Calculated properties

According to DFT-r2SCAN, a near-interface Ge dangling-bond defect backed by one Ge and two Si at SiO<sub>2</sub> on relaxed Si<sub>0.75</sub>Ge<sub>0.25</sub>(001) (1.4 Å into the Si0.75Ge0.25 from interface 1, total charge +1, reaction: Ge-H + H on an anion → bare Ge + H2) (remark: one path at one site in one model; the same calculation in HSE06 missed its lab check) has an E(TS) − E(neutral DB) − E(H<sub>2</sub>, gas) − E(hole at Si<sub>0.75</sub>Ge<sub>0.25</sub> VBM) of 0.62 eV and a final-state energy minus the summed energies of the lone neutral dangling bond, gas-phase H<sub>2</sub> and a hole at the Si<sub>0.75</sub>Ge<sub>0.25</sub> valence band edge of 0.29 eV.